{"formula": "Sr2Mg3O5", "sg": "Pmmm, #47", "xc": "r2SCAN", "D_calc [g/cm3]": 4.28, "formation energy with respect to competing phases [meV per atom]": 74, "cohesive energy (E_coh) [eV atom⁻¹]": 5.19}
{"formula": "La2PtSe", "sg": "Cmcm", "xc": "r2SCAN", "D_calc [g/cm3]": 8.42, "formation energy with respect to competing phases [meV per atom]": 50, "DOS at EF [per eV per atom]": 0.58}
{"formula": "SbAsSe4", "sg": "P2_1, #4", "xc": "r2SCAN+rVV10", "D_calc [g/cm3]": 5.27, "formation energy with respect to competing phases [meV per atom]": 15, "cohesive energy (E_coh) [eV atom⁻¹]": 2.94}
{"formula": "GaNbMoO7", "sg": "Pna2_1, #33", "xc": "r2SCAN+rVV10", "D_calc [g/cm3]": 5.45, "formation energy with respect to competing phases [meV per atom]": 64, "cohesive energy (E_coh) [eV atom⁻¹]": 5.92}